Simulation summary

At the optB88-vdW level, Na3LiS4 in C222 shows a ΔH_mix relative to LiS (I4/mmm) and NaS (I4/mmm) of 10.08 meV atom⁻¹.
At the BLYP level, tetragonal NaLiS2 in #119 (remark: doubtful: it includes the strain energy of another functional's geometry) shows a ΔH_mix relative to LiS (I4/mmm) and NaS (I4/mmm) of 52.62 meV atom⁻¹.